First-principles data

| compound | symmetry | system | method | remark | result |
|---|---|---|---|---|---|
| gas-phase dissociative ionization e⁻ + guan → (CH3)2CHNCNCH(CH3)2 + NMe2⁺ + 2 e⁻ | - | parent molecule: the neutral radical of the N,N'-diisopropyl-2-dimethylamidoguanidinato ligand | ωB97M-V//ωB97X-D3(BJ) | not checked against measurements; a ground state's spin is unsure; the ion is taken intact, though it has a lower isomer | 0 K thermochemical limit for the reaction 9.60 eV |
| wurtzite aluminum nitride | No. 186 | Ir at the Al position (Ir_Al), charge state +2, free-carrier scattering neglected, defect concentration 1 × 10²⁰ cm⁻³, directionally averaged | r2SCAN + T-matrix and Boltzmann transport | this method missed its lab check on dopants that give free carriers; the defect's scattering is probably a little low | LTC at 300 K with the defect modelled solely by changes in interatomic force constants 197 W m⁻¹ K⁻¹ |
| amorphous oxide of In and Ga in the atomic ratio 1:1 | - | In atom (with a share of the trapped electrons; neighbours O at 2.06, 2.11 and 2.17 Å; nearest metal In at 2.70 Å; 5.11 Å from the defect) at interstitial H (charge -1; as a hydroxyl; nearest metals In at 2.6 Å, In at 2.7 Å, Ga at 2.8 Å, In at 2.8 Å and In at 3.0 Å) | r²SCAN | such values missed their lab check, which had only other elements; a learned potential made the glass; the structure isn't a minimum in HSE06; metals trap two of the electrons, and in HSE06 such forms are almost never as stable as charge +1; includes a lasting rearrangement of the glass | QCC C_Q for In-115 -335 MHz; EFG tensor asymmetry 0.84 |
| bare α-Al2O3(0001) | - | Cl atom (in Cl4Mo; bonded to Mo, and to Al of the surface; Cl-Mo 2.63 Å, Cl-surface Al 2.23 Å) of the adsorbed product of the step MoCl5 → MoCl4* + Cl*, coverage 0.73 per nm² | r2SCAN+rVV10 | the product may have lower forms | vertical distance above the highest heavy atom of the adsorbate-free surface 2.4 angstrom |
| CH3C(O)CC(CH)O(a) → CH2C(O)CC(CH)O(a) + H(a) on the Ir(211) facet | - | - | r2SCAN+rVV10//rev-vdW-DF2 | not checked against measurements | ΔE of reaction with adsorbates at infinite separation -0.49 eV |
| amorphous In-Zn oxide (In:Zn = 2:1) | - | In atom (bonded to 6 O; 3.72 Å from the defect) at interstitial H (charge -1; as a hydroxyl; nearest metals In at 2.6 Å, Zn at 2.7 Å, In at 2.7 Å, In at 2.7 Å and Zn at 2.8 Å) | HSE06 on r2SCAN geometries | such values missed their lab check, which had only other elements; a learned potential made the glass; it may ionize in a larger cell; metals trap two of the electrons, and in HSE06 such forms are almost never as stable as charge +1 | QCC C_Q for In-115 274 MHz |
| CH2CHCCH on Mo/N-terminated β-Mo2N(001) | - | - | r2SCAN+rVV10//rev-vdW-DF2 | the same calculation in rev-vdW-DF2 missed its lab check on binding energies; the program warned about an electronic state | harmonic ΔG_ads at 200 °C, 10 Pa -2.55 eV; harmonic ΔG_ads at 300 °C, 10 Pa -2.24 eV; harmonic ΔG_ads at 400 °C, 10 Pa -1.94 eV |
| interstitial O in amorphous In-Ga-Zn oxide (In:Ga:Zn = 5:1:6) | - | at a site where it rests at charge 0 as a peroxide ion, with O bonded to Zn at 1.97 Å, Zn at 1.99 Å, and O bonded to In at 2.15 Å, In at 2.24 Å | HSE06 (relaxed in HSE06) | a learned potential made the glass; not checked against measurements, and a related check on crystals missed; the RPA puts such levels lower in energy; one site in one model | transition level (0/−2) below Ec 0.46 eV |
| rearranged hydroxyl-terminated (OH) hexagonal La2O3(0001) slab in which F atoms replace 10.0 OH groups per nm² | - | reaction OH(surface) + 1/2 F2(g) → F(surface) + 1/2 O2(g) + 1/2 H2(g), 1.20 nm² slab cell | HSE06//r2SCAN+rVV10 | not checked against measurements; a rebuilt layer, which a real surface needn't reach | average ΔE of reaction over the coverage range from zero to the present coverage -1.10 eV |
| a-InGaZnO (In:Ga:Zn = 2:1:2) | - | O atom (bonded to 2 In and 1 Zn; 2.72 Å from the defect) at interstitial H (charge -1; as a hydroxyl; nearest metals Zn at 2.3 Å, In at 2.5 Å, Zn at 2.5 Å, In at 2.6 Å and Ga at 2.7 Å) | HSE06 on r2SCAN geometries | such values missed their lab check; a learned potential made the glass; it may ionize in a larger cell; metals trap two of the electrons, and in HSE06 such forms are almost never as stable as charge +1; includes a lasting rearrangement of the glass | ¹⁷O C_Q 5.32 MHz |
| wurtzite-phase Al0.67Sc0.33N(0001) layer between two molybdenum (110) contacts held at the same potential | - | thickness 6 cation layers, zigzag-chain ordering of the minority cation, bcc-Mo strained to the film's in-plane lattice, single domain, abrupt interfaces | PBEsol on r2SCAN+rVV10 geometries | the same calculation in r2SCAN+rVV10 missed its lab check; the film is so thin that its interfaces distort its middle; includes any change in the interface's bonding | change in electron Schottky barrier height on polarization reversal (P away from minus toward the electrode) -0.47 eV |
| the gas-phase dissociative electron attachment e⁻ + TiHF2 → TiF2⁻ + H | - | - | PBE0-D3(BJ)//ωB97X-D3(BJ) | not checked against measurements | 0 K thermochemical limit for the reaction 1.81 eV |
| an O vacancy near the interface of SiO2 on Si(001) (model 2) | - | 5.2 Å into the amorphous SiO2 from interface 1, at a site bonded to 2 Si | HSE | one site in one model; one charge is only metastable; this method missed its lab check | +2/0 trap level above the silicon valence band edge -0.57 eV; trap depth below the Si conduction band, +2/0 transition 1.70 eV; thermodynamic charge-state transition energy (+2/0) measured from the valence band top of amorphous SiO2 3.20 eV; EC − Et (+2/0, a-SiO2) 4.28 eV; +1/0 trap level above the silicon valence band edge -1.64 eV; trap depth below the Si conduction band, +1/0 transition 2.76 eV |
| (10-14) CoCl2 surface | - | reaction Co(py)2* + 2 Cl* → Co vacancy + CoCl2(py)2(g) (py = pyridine) at a top Co atom (originally bonded to 5 Cl), 1.49 nm² slab cell | r2SCAN+rVV10 | not checked against measurements | desorption energy of the etching product 1.88 eV |
| gas-phase reaction GaCl2(NEt2) → GaHCl2 + EtN=CHMe | - | - | ωB97M-V//PBE0-D3(BJ) | not checked against measurements | enthalpy change of the reaction at 298 K 107.8 kJ mol⁻¹; Gibbs energy change on reaction at 298 K and 1 bar 54 kJ mol⁻¹; Gibbs energy change on reaction at 500 K and 1 bar 14 kJ mol⁻¹; Gibbs energy change on reaction at 700 K and 1 bar -25 kJ mol⁻¹ |
| a 3-atom Rh cluster on Si(100)-(2×1), with one OH and one H on each dimer, and every OH on the same side of the row | - | lowest form found, including any reaction with the surface | r2SCAN+rVV10 | this method missed its lab check; may include a change of the surface itself; an atom lies within the surface; it reacts with the surface, and a lower structure may well be missing | average adatom–adatom binding energy per atom of the cluster, isolated-adatom reference (positive = attractive) 0.68 eV; energy per atom relative to the bulk metal 0.16 eV; mean adsorption energy per atom relative to free atoms (positive = exothermic) 5.63 eV |